Task: estimate the SevenNet-0 (machine-learned potential) result for K2NaAgF6 (space group Fm-3m).
Answer: formation energy per atom -2.10 eV/atom

Task: estimate the rVV10 result for SbP3O4F4 (space group P1).
Answer: formation energy per atom -1.94 eV/atom

Q: What does r2SCAN+rVV10 give for Rb2TiCl4Br2 (space group I4/mmm)?
A: The formation energy per atom is -2.10 eV/atom.

Q: What does DFT (LDA) give for AgGaSiSe4 (space group I-4)?
A: The formation energy per atom is -0.41 eV/atom.

Task: estimate the DFT-PBEsol result for Pb3Ge2S3Se2 (space group R3m).
Answer: formation energy per atom -0.42 eV/atom

Q: What does WC give for AgGaSSe (space group I2_12_12_1)?
A: The formation energy per atom is -0.47 eV/atom.

Q: What does DFT-PBEsol give for LaZnSbN (space group R3m)?
A: The formation energy per atom is -0.73 eV/atom.

Task: estimate the mBEEF result for HfZrTa2Ge2 (space group I4mm).
Answer: formation energy per atom -0.65 eV/atom

Q: What does DFT (r2SCAN) give for Ti2Pt2SnSi (space group R3m)?
A: The formation energy per atom is -0.98 eV/atom.

Task: estimate the DFT-PBEsol result for Mn4Ni4BiSb3 (space group P-43m).
Answer: formation energy per atom -0.09 eV/atom

Task: estimate the BEEF-vdW result for VTiCN (space group P4/nmm).
Answer: formation energy per atom -1.05 eV/atom

Q: What does DFT (r2SCAN) give for ScIn3Se6 (space group R3)?
A: The formation energy per atom is -0.96 eV/atom.

Q: What does r2SCAN+D3(BJ)+SOC give for RbZnAlBr6 (space group P312)?
A: The formation energy per atom is -1.50 eV/atom.

Task: estimate the rev-vdW-DF2 result for W2VS3Se3 (space group Cm) (remark: doubtful: it includes the strain energy of another functional's geometry).
Answer: formation energy per atom -0.79 eV/atom

Q: What does hybrid DFT (HSE06) give for SrCa3Zn2 (space group P4/mmm) (remark: doubtful: it includes the strain energy of another functional's geometry)?
A: The formation energy per atom is -0.10 eV/atom.

Q: What does vdW-DF-C09 give for ZrTi2Ag (space group P4/mmm)?
A: The formation energy per atom is 0.00 eV/atom.

Task: estimate the DFT (r2SCAN) result for Na2PdO2 (space group Cmc2_1).
Answer: formation energy per atom -1.23 eV/atom

Task: estimate the MS2 result for Ti2VB6 (space group P6/mmm).
Answer: formation energy per atom -0.93 eV/atom

Q: What does DFT (r2SCAN) give for Ba2SrMn2O8 (space group R-3m)?
A: The formation energy per atom is -2.55 eV/atom.

Task: estimate the DFT-PBEsol result for Sc2Al3AgSe8 (space group Imm2).
Answer: formation energy per atom -1.03 eV/atom

Task: estimate the hybrid DFT (HSE06) result for TaAsP (space group P4/nmm) (remark: doubtful: it includes the strain energy of another functional's geometry).
Answer: formation energy per atom -0.53 eV/atom

Task: estimate the PET-OMat-S (machine-learned potential) result for Sc3In3Sn2GeAl3 (space group P-1).
Answer: formation energy per atom -0.32 eV/atom

Q: What does hybrid DFT (HSE06) give for RhCd2 (space group P4/mmm)?
A: The formation energy per atom is -0.25 eV/atom.

Task: estimate the DFT (r2SCAN) result for Hg6S2Se3Te (space group P3m1).
Answer: formation energy per atom -0.21 eV/atom